Computed values

formula & symmetry & case & method & remark & result \\
\hline
Ir3Co & I4/mmm & +2% uniaxial strain along [001] & OFR2 & - & net magnetization 0.41 μ_B/atom \\
tetragonal Mn4CoAl5 & P4/mmm, #123 & +0.5% (001) biaxial strain & GGA-PBEsol & - & R(589 nm) 50.58 %; refractive index n (λ = 589 nm) 2.441; extinction coefficient κ (λ = 589 nm) 2.813; refractive index n (λ = 193 nm) 2.299; extinction coefficient κ (λ = 193 nm) 2.545 \\
monoclinic Al8N4AsP3 & Cm, #8 & +2.25% [010] uniaxial strain & GGA-PBEsol & - & E(ε) − E(0) 3.771 meV atom⁻¹; σ_uniaxial (tensile > 0) 3.783 GPa \\
cubic TiNb15 & Pm-3m, #221 & +1.6% (110) biaxial strain & PET-OMAD-S (machine-learned potential) & - & E(ε) − E(0) 2.569 meV atom⁻¹; direction-averaged in-plane stress σ_ip (positive for tension) 1.516 GPa \\
tetragonal calcium indate & I4/mmm, #139 & - & r2SCAN+D3(BJ) & - & CBM effective mass 0.23 mₑ \\
tetragonal Ti4Ru2NiAl9 & P4mm, #99 & +3% [001] uniaxial strain & HISS & - & cell volume per atom 14.7 A^3/atom \\
tetragonal Mg4ZrAg5 & P4/mmm, #123 & -1% (110) biaxial strain & r²SCAN & - & N(E) within ~0.2 eV of E_F 0.455 states/eV per atom; E(ε) − E(0) 1.843 meV atom⁻¹; direction-averaged in-plane stress σ_ip (positive for tension) -1.496 GPa \\
monoclinic Cu2ZnGaTe4 & C2, #5 & - & r2SCAN+SOC & - & N(E) within ~0.4 eV of E_F 0.420 states/eV per atom \\
cubic PbTi2GeO6 & Fm-3m, #225 & at 8 GPa & HSE & - & computed lowest direct band-gap energy E_dir 2.947 eV \\
hexagonal TaWN2 & P-6m2, #187 & -3.6% (0001) biaxial strain & optB88-vdW & - & N(E) within ~0.2 eV of E_F 0.381 states/eV per atom; mean magnitude of the group velocity on the Fermi surface 5.964 10⁵ m/s; E(ε) − E(0) 64.85 meV atom⁻¹; direction-averaged in-plane stress σ_ip (positive for tension) -29.44 GPa \\
orthorhombic Ti4CN3 & Cmmm, #65 & +1.6% [010] uniaxial strain & GFN1-xTB (tight binding) & - & E(ε) − E(0) 2.123 meV atom⁻¹; σ_uniaxial (tensile > 0) 4.223 GPa \\
orthorhombic Hf2Zr2CrN5 & Immm, #71 & antiferromagnetic order between adjacent (110) planes & HSE & - & net magnetization 0.00 μ_B/atom \\
tetragonal ordered Sn0.625Si0.375 & P-4m2, #115 & - & GGA-PBEsol & - & N(E) within ~0.2 eV of E_F 0.148 states/eV per atom \\
In5P2Bi2Sb & C2 & - & PET-OMAD-S (machine-learned potential) & - & cell volume per atom 31.6 A^3/atom \\
rhombohedral AgNCO & R3m, #160 & - & HSE & - & minimum optical phonon frequency ω_min at the Γ point (imaginary modes negative) 55.33 cm⁻¹ \\
tetragonal YLuIn2Al4 & P4/mmm, #123 & - & HSE12s & - & cell volume per atom 20.6 A^3/atom \\
rhombohedral AsTe2 & R-3m, #166 & - & r2SCAN+D3(BJ) & doubtful & lattice parameter c 36.62 angstrom \\
monoclinic ordered Ac2Si0.5Ge0.5I2 & P2/m, #10 & - & MN15-L & - & computed lowest direct band-gap energy E_dir 0.473 eV \\
rhombohedral Co2AgSn4 & R-3m, #166 & - & HSE & - & elastic modulus C33 167.8 GPa; elastic modulus C44 44.82 GPa; Poisson's ratio ν_H in the Hill approximation 0.304; longitudinal sound velocity v_l (polycrystalline) 4.219 km s⁻¹; shear sound speed (polycrystalline) 2.238 km s⁻¹; Debye temperature from elastic constants 277.2 K \\
TiNiAl2 & P4/mmm & - & GGA-PBEsol & - & cell volume per atom 13.7 A^3/atom \\
tetragonal ordered PbCd0.5Hg0.5Se2 & I-42m, #121 & - & GGA-PBEsol & - & harmonic average of the effective mass of holes over crystal directions 0.700 mₑ \\
tetragonal GdNb2Al4 & I4/mmm, #139 & - & PET-OMat-S (machine-learned potential) & - & formation energy from the elements -0.41 eV per atom \\
monoclinic Y2CoReCSi2 & Cm, #8 & - & GGA-PBEsol & - & formation energy from the elements -0.71 eV per atom \\
triclinic C7H6N4Te3 & P-1, #2 & - & LDA & - & harmonic average of the effective mass of holes over crystal directions 1.459 mₑ \\
W3Pd2 & I4/mmm & - & PET-OMAD-S (machine-learned potential) & - & cell volume per atom 15.1 A^3/atom \\
rhombohedral SrPbCl6 & R-3m, #166 & - & DD-PBE0 & - & computed lowest direct band-gap energy E_dir 3.276 eV \\
rhombohedral LaYAl2O6 & R32, #155 & - & GGA-PBEsol & without LO-TO splitting & maximum zone-center phonon frequency (no LO-TO splitting) 755 cm⁻¹ \\
tetragonal Zr2MnRh & P4/mmm, #123 & P4/mmm-type order, 33% pairs of dissimilar atoms & r²SCAN & - & cell length a 3.227 angstrom; lattice parameter c 6.446 angstrom; mass density 8.419 g cm⁻³; average nearest-neighbor distance ⟨d_NN⟩ 2.774 angstrom \\
orthorhombic Pb3SSeTe & Imm2, #44 & - & PET-OMAD-S (machine-learned potential) & - & cell volume per atom 29.2 A^3/atom \\
monoclinic molybdenum diselenide & C2/m, #12 & (100) biaxial strain, ε_∥ = +2.25%, ε_⊥ = 0 & vdW-DF2 & - & E(ε) − E(0) 11.46 meV atom⁻¹; direction-averaged in-plane stress σ_ip (positive for tension) 3.421 GPa \\
rhombohedral La2Fe17 & R-3m, #166 & - & HSE12s & - & net magnetization 2.49 μ_B/atom \\
triclinic Zr2CrWTa4C8 & P-1, #2 & +1.5% (001) biaxial strain & HSE & - & cell volume per atom 11.4 A^3/atom \\